Calculated properties

## baddeleyite (zirconium dioxide), sodium substituting for zirconium, site fraction 1/8
HSE06 results
substitutional energy: 12.5 eV

## InS in Pnnm, Si substituting for S, 1 in 16
MS1 results
remark: doubtful: it includes the strain energy of another functional's geometry
substitutional energy: 2.6 eV

## YWN2 in Pnma, O substituting for N (next to 3 W and 3 Y), 1 in 16
r2SCAN+D3(BJ)-ATM results
substitutional energy: -1.8 eV

## LaY₄In₅ in P4/mmm, #123, zirconium substituting for yttrium (site 1 of 2), site fraction 1/16
PBEsol results
substitutional energy: 0.8 eV

## Hf2Si in I4/mcm, In substituting for Si, 1 in 8
r2SCAN results
substitutional energy: 2.4 eV

## MgPd₂Ag in P4/mmm, #123, lithium substituting for palladium, site fraction 1/16
r2SCAN+rVV10 results
remark: doubtful: it includes the strain energy of another functional's geometry
substitutional energy: 0.1 eV

## CsLa2CuSe4 in Cmcm, Sb substituting for Se (next to 1 Cu), 1 in 16
PET-OMat-S (machine-learned potential) results
substitutional energy: 2.8 eV

## TaWMo3 in I4mm, V substituting for W, 1 in 5
r2SCAN results
substitutional energy: -0.3 eV

## niobium monocarbide in P6₃/mmc, #194, tantalum substituting for niobium (site 1 of 2), site fraction 1/24
HSE06 results
remark: doubtful: it includes the strain energy of another functional's geometry
substitutional energy: 0.0 eV

## HfPtAl in P-62m, Co substituting for Pt (next to 3 Al and 6 Hf), 1 in 9
MACE-MPA-0 (machine-learned potential) results
substitutional energy: 1.5 eV

## TaW3S2Se6 in Pmm2, Br substituting for Se (site 1 of 3), 1 in 12
HSE06 results
remark: doubtful: it includes the strain energy of another functional's geometry
substitutional energy: 1.0 eV

## RuIr in Cm, Pt substituting for Ru (site 5 of 5), 1 in 15
HSE06 results
remark: doubtful: it includes the strain energy of another functional's geometry
substitutional energy: 0.4 eV

## La2O in P4/mmm, C substituting for O, 1 in 8
SevenNet-l3i5 (machine-learned potential) results
substitutional energy: 5.6 eV

## NbW₂MoS₈ in Pmm2, #25, bismuth substituting for tungsten (site 2 of 2), site fraction 1/4
r2SCAN-L results
remark: doubtful: it includes the strain energy of another functional's geometry
substitutional energy: 5.4 eV

## Hf4AuZn3 in Pmm2, Ti substituting for Hf (next to 2 Au, 6 Hf and 5 Zn), 1 in 16
r2SCAN results
substitutional energy: 0.2 eV

## Y₅SnS₄ in I4/m, #87, selenium substituting for sulfur, site fraction 1/12
PET-OMat-S (machine-learned potential) results
substitutional energy: 0.4 eV

## Tl₂PtCl₄Br₂ in I4/mmm, #139, bismuth substituting for platinum, site fraction 1/4
HSE06 results
remark: doubtful: it includes the strain energy of another functional's geometry
substitutional energy: 0.0 eV

## copper germanium sulfide in Cmc2₁, #36, tin substituting for germanium, site fraction 1/6
r2SCAN+D3(BJ) results
remark: doubtful: it includes the strain energy of another functional's geometry
substitutional energy: 0.0 eV

## Zr5InPb3 in P63/mcm, Na substituting for Zr (7-fold site), 1 in 20
r2SCAN results
substitutional energy: 1.3 eV

## Sn₅Ge₇ in P2, #3, indium substituting for germanium (site 4 of 4), site fraction 1/14
r2SCAN results
substitutional energy: 0.3 eV

## rock-salt tantalum carbide in Fm3̄m, #225, rhenium substituting for tantalum, site fraction 1/16
PET-OMat-S (machine-learned potential) results
substitutional energy: 3.0 eV

## NbMoSe₃Te in P3̄m1, #164, bismuth substituting for selenium (site 3 of 3), site fraction 1/18
r2SCAN+rVV10 results
substitutional energy: 2.0 eV

## MoAl4 in Cm, Ga substituting for Al (site 6 of 7), 1 in 24
LDA results
remark: doubtful: it includes the strain energy of another functional's geometry
substitutional energy: 0.0 eV

## Sb2Se2Te in R-3m, Li substituting for Sb, 1 in 26
r2SCAN+rVV10 results
remark: doubtful
substitutional energy: -1.1 eV

## TiMo₃S₄Se₄ in P3m1, #156, bromine substituting for sulfur (site 1 of 4), site fraction 1/16
LDA results
remark: doubtful: it includes the strain energy of another functional's geometry
substitutional energy: 1.2 eV

## Y₃TaO₇ in Cmcm, #63, hafnium substituting for tantalum, site fraction 1/4
LDA results
remark: doubtful: it includes the strain energy of another functional's geometry
substitutional energy: 0.6 eV

## Ti₇Bi in I4/mmm, #139, scandium substituting for titanium (next to 4 Bi and 8 Ti), site fraction 1/28
r2SCAN results
substitutional energy: -0.4 eV

## AgZnPS₄ in I4̄, #82, silicon substituting for phosphorus, site fraction 1/5
BLYP results
remark: doubtful: it includes the strain energy of another functional's geometry
substitutional energy: -0.7 eV

## MgCd2Zn3Te6 in Pm, Hg substituting for Zn (site 3 of 3), 1 in 12
r2SCAN+D4 results
remark: doubtful: it includes the strain energy of another functional's geometry
substitutional energy: 0.6 eV

## HfZrB₄ in P6/mmm, #191, sodium substituting for zirconium, site fraction 1/4
SCAN+rVV10 results
substitutional energy: 4.5 eV

## PbCd₃Se₂Te₂ in Cm, #8, bismuth substituting for tellurium (next to 4 Cd), site fraction 1/8
HSE06 results
substitutional energy: 2.0 eV

## Sr₂Rh₂Ga₃ in C2/m, #12, ruthenium substituting for rhodium, site fraction 1/8
HSE06 results
substitutional energy: 1.2 eV